DFT results

At the WC level, tetragonal V3Nb [P4/mmm] (on the lattice of V3W) shows a near-Fermi-level density of states (DOS, window half-width ≈ 0.2 eV) of 1.676 states/eV per atom and an average vF of 3.618 10⁵ m/s. At the PBEsol level, rhombohedral BaPtAl2 [R-3m] shows a near-Fermi-level density of states (DOS, window half-width ≈ 0.2 eV) of 0.750 states/eV per atom, an average vF of 4.424 10⁵ m/s, a Hill shear modulus of 34.28 GPa, a polycrystalline Young's modulus (Hill) of 86.95 GPa, a C11 of 158.7 GPa and a C12 of 47.56 GPa. At the r2SCAN level, ScSi2 [P6/mmm] shows a near-Fermi-level density of states (DOS, window half-width ≈ 0.2 eV) of 0.594 states/eV per atom, an average vF of 6.401 10⁵ m/s, a polarization-averaged intraband plasma energy of 6.769 eV, a Drude ħω_p (ab-plane component) of 7.312 eV, an intraband plasma frequency ωp (E ∥ c) of 5.524 eV and a bulk resistivity × MFP, directional mean of 7.859 10⁻¹⁶ Ω m². According to rVV10, trigonal ZrTiSe3Te [P3m1] has a near-Fermi-level density of states (DOS, window half-width ≈ 0.2 eV) of 0.277 states/eV per atom, a Hill shear modulus of 20.99 GPa, a polycrystalline Young's modulus (Hill) of 52.28 GPa, a C11 of 94.69 GPa, a C12 of 23.03 GPa and a C13 of 12.96 GPa. At the LDA level, Zr2Cu2Si2AsP [P4mm] shows a near-Fermi-level density of states (DOS, window half-width ≈ 0.2 eV) of 0.182 states/eV per atom. According to r2SCAN+SOC, CaMgPt2Al [I-4m2] has a near-Fermi-level density of states (DOS, window half-width ≈ 0.2 eV) of 0.366 states/eV per atom. At the optB86b-vdW level, rhombohedral BeSn4SSe4 [R3m] (on the lattice of BeZn4SSe4) shows a near-Fermi-level density of states (DOS, window half-width ≈ 0.2 eV) of 0.388 states/eV per atom. At the r2SCAN+SOC level, rhombohedral CaPdCuGa [R3m] shows a near-Fermi-level density of states (DOS, window half-width ≈ 0.2 eV) of 0.427 states/eV per atom and an average vF of 7.796 10⁵ m/s. At the PBEsol level, hexagonal Ag3Al [P-6m2] shows a near-Fermi-level density of states (DOS, window half-width ≈ 0.2 eV) of 0.213 states/eV per atom, an average vF of 10.48 10⁵ m/s, a Hill shear modulus of 39.58 GPa, a polycrystalline Young's modulus (Hill) of 106.4 GPa, a C11 of 161.4 GPa and a C12 of 86.00 GPa. According to HSE06, orthorhombic NbRuNiCu [Pmmm] has a near-Fermi-level density of states (DOS, window half-width ≈ 0.2 eV) of 0.170 states/eV per atom, an average vF of 5.011 10⁵ m/s, a Hill shear modulus of 103.7 GPa, a polycrystalline Young's modulus (Hill) of 270.1 GPa, a Hill-averaged Poisson ratio of 0.303 and a longitudinal sound velocity vl (polycrystalline) of 6.054 km/s. According to PBEsol, hexagonal Ti6AlSb2 [P-62m] (on the lattice of Ti6SnSb2) has a near-Fermi-level density of states (DOS, window half-width ≈ 0.2 eV) of 0.504 states/eV per atom. At the AM05+SOC level, tetragonal Zn4LaCd [P4/mmm] shows a near-Fermi-level density of states (DOS, window half-width ≈ 0.2 eV) of 0.436 states/eV per atom. At the HSE06 level, tetragonal Lu2ZrRh [P4/mmm] (on the lattice of Hf2ZrRh) shows a near-Fermi-level density of states (DOS, window half-width ≈ 0.2 eV) of 0.810 states/eV per atom and an average vF of 3.835 10⁵ m/s. According to vdW-DF-cx, rhombohedral Na3HgF6 [R3] (at 12 GPa) (remark: doubtful: the average over energy may be far from the value at the Fermi level itself, and can even change the other way) has a near-Fermi-level density of states (DOS, window half-width ≈ 0.2 eV) of 0.938 states/eV per atom. According to LDA, Hf2NbAlC4 [Pmmm] (on the lattice of Hf2ZrAlC4) has a near-Fermi-level density of states (DOS, window half-width ≈ 0.2 eV) of 0.143 states/eV per atom. According to r2SCAN+rVV10, trigonal TaNb2S2Se4 [P3m1] (on the lattice of TaPt2S2Se4) has a near-Fermi-level density of states (DOS, window half-width ≈ 0.2 eV) of 0.755 states/eV per atom. At the rSCAN level, Ag3In [P-6m2] (on the lattice of Ag3Al) shows a near-Fermi-level density of states (DOS, window half-width ≈ 0.2 eV) of 0.207 states/eV per atom and an average vF of 12.11 10⁵ m/s. At the HSE06 level, tetragonal ZnPd5Al4 [P4/mmm] (on the lattice of MgPd5Al4) shows a near-Fermi-level density of states (DOS, window half-width ≈ 0.2 eV) of 0.276 states/eV per atom. At the LDA level, orthorhombic V2BC [Amm2] shows a near-Fermi-level density of states (DOS, window half-width ≈ 0.2 eV) of 0.515 states/eV per atom and an average vF of 3.886 10⁵ m/s. At the r2SCAN level, tetragonal ScAu4 [I4/m] (+0.8% uniaxial strain along [110]) shows a near-Fermi-level density of states (DOS, window half-width ≈ 0.2 eV) of 0.276 states/eV per atom, an elastic strain energy of 0.318 meV per atom and a uniaxial stress σ (positive in tension) of 0.795 GPa. At the HSE06 level, hexagonal Mg3Sc3Cu2 [P-62m] shows a near-Fermi-level density of states (DOS, window half-width ≈ 0.2 eV) of 0.728 states/eV per atom. According to HSE06, tetragonal Fe2CrCSn [P4/mmm] (+3% uniaxial strain along [001], other dimensions held) has a near-Fermi-level density of states (DOS, window half-width ≈ 0.2 eV) of 0.273 states/eV per atom, a spin polarisation in the vicinity of the Fermi level of 19.00 % and a maximum site-projected spin moment of 3.352 μ_B. At the PBEsol level, Ti6RhTe2 [P-62m] shows a near-Fermi-level density of states (DOS, window half-width ≈ 0.2 eV) of 0.865 states/eV per atom, a Hill shear modulus of 59.95 GPa, a polycrystalline Young's modulus (Hill) of 156.7 GPa, a C11 of 215.3 GPa, a C12 of 110.8 GPa and a C13 of 94.41 GPa. According to r2SCAN, orthorhombic B4AlSb3As2 [Imm2] has a near-Fermi-level density of states (DOS, window half-width ≈ 0.2 eV) of 0.064 states/eV per atom. At the PBEsol level, Ti2AgCu [P4mm] shows a near-Fermi-level density of states (DOS, window half-width ≈ 0.2 eV) of 0.582 states/eV per atom, an average vF of 3.765 10⁵ m/s, a Hill shear modulus of 62.75 GPa, a polycrystalline Young's modulus (Hill) of 163.7 GPa, a C11 of 188.4 GPa and a C12 of 112.4 GPa. According to HSE06, cubic Sc6Sn2C [Fm-3m] has a near-Fermi-level density of states (DOS, window half-width ≈ 0.2 eV) of 0.850 states/eV per atom. At the PBEsol level, tetragonal CaRu2As2 [I4/mmm] shows a near-Fermi-level density of states (DOS, window half-width ≈ 0.2 eV) of 0.301 states/eV per atom, a polarization-averaged intraband plasma energy of 3.832 eV, a Drude ħω_p (ab-plane component) of 3.404 eV, an intraband plasma frequency ωp (E ∥ c) of 4.569 eV, a bulk resistivity × MFP, directional mean of 19.68 10⁻¹⁶ Ω m² and an in-plane ρλ product of 24.30 10⁻¹⁶ Ω m². According to PBEsol, cubic Ti3Ga [Pm-3n] has a near-Fermi-level density of states (DOS, window half-width ≈ 0.2 eV) of 1.234 states/eV per atom, a Hill shear modulus of 68.59 GPa, a polycrystalline Young's modulus (Hill) of 174.3 GPa, a C11 of 230.3 GPa, a C12 of 75.13 GPa and a C44 of 63.17 GPa. According to r2SCAN, hexagonal Mo4RuAlN2 [P-6m2] has a near-Fermi-level density of states (DOS, window half-width ≈ 0.2 eV) of 0.642 states/eV per atom. At the rVV10 level, rhombohedral CaScSe2 [R-3m] (on the lattice of CaYSe2) shows a near-Fermi-level density of states (DOS, window half-width ≈ 0.2 eV) of 0.622 states/eV per atom and an average vF of 3.687 10⁵ m/s. At the PBEsol level, LiSnP [P63mc] (on the lattice of LiZnP) shows a near-Fermi-level density of states (DOS, window half-width ≈ 0.2 eV) of 0.318 states/eV per atom. At the LDA level, tetragonal Y2ZnAl [P4/mmm] shows a near-Fermi-level density of states (DOS, window half-width ≈ 0.2 eV) of 0.628 states/eV per atom and an average vF of 3.439 10⁵ m/s.